Compound, Symmetry, Functional, Result
PaZrSe₄, "C2/m, no. 12", r2SCAN+rVV10, electronic density of states N(EF) with SO coupling 0.58 per eV per atom
CaMnP₂O₇, "P1̄, no. 2", r2SCAN+U, closest P–O contact distance 1.50 Å; closest Mn–O contact distance 2.17 Å; closest Ca–O contact distance 2.32 Å